Computed values

ZnGePAs in Cc, no. 9 | LDA | effective mass of electrons: 0.05 m0
MgCd2ZnTe4 in Pmm2 | WC | effective mass of electrons: 0.10 m0
MnPbF6 in R-3m, no. 166 | N12 (remark: doubtful) | effective mass of electrons: 3.53 m0
InAl2Ga2PAs4 in Cm | PBEsol | effective mass of electrons: 0.07 m0
CdNaRbTe2 in I-4m2, no. 119 | PBEsol | effective mass of electrons: 0.14 m0
Ga4BNP4 in Cm, no. 8 | LDA | effective mass of electrons: 0.32 m0
AlSiO3 in P-31m, no. 162 | PBEsol | effective mass of electrons: 1.19 m0
HgPbSe2 in P3m1, no. 156 | optB88-vdW | effective mass of electrons: 0.15 m0
AlFe4VSi2 in R-3m, no. 166 | r2SCAN+rVV10 (remark: doubtful) | effective mass of electrons: 2.06 m0
ZnPb2SeS2 in C2/c, no. 15 | HSE06 | effective mass of electrons: 0.29 m0
CsGeF3 in R3c, no. 161 | LDA | effective mass of electrons: 0.80 m0
Na6OS2 in P-3m1 | r2SCAN | effective mass of electrons: 0.30 m0
SrNaSeCl in R3m, no. 160 | MS2 | effective mass of electrons: 0.36 m0
SnGeSe4 in C2/m, no. 12 | r2SCAN+D3(BJ) (remark: doubtful) | effective mass of electrons: 0.30 m0
InLiCs2Cl6 in P-3m1, no. 164 | r2SCAN-L | effective mass of electrons: 0.79 m0
Ca2K2PAs in P4mm, no. 99 | PBEsol | effective mass of electrons: 0.26 m0
Sc2SiGeSe6 in R3, no. 146 | rVV10 | effective mass of electrons: 0.99 m0
CdMgSeS in I4_1md, no. 109 | N12-SX (remark: doubtful) | effective mass of electrons: 0.26 m0
NaCuAl2O4 in R-3m, 1 + 1 superlattice | LAK | effective mass of electrons: 0.67 m0
AlScCs2Te4 in C2, no. 5 | r2SCAN (remark: doubtful) | effective mass of electrons: 1.91 m0
Ga3AlMg2O8 in R-3m, no. 166 | v2-sregTM | effective mass of electrons: 0.31 m0
MgCN2 in R-3m | PBEsol | effective mass of electrons: 0.95 m0
Cd5Mg2Te7 in Imm2, no. 44 | PBEsol | effective mass of electrons: 0.09 m0
Ga4SiGeS2 in I-4, no. 82 | mBJ | effective mass of electrons: 0.15 m0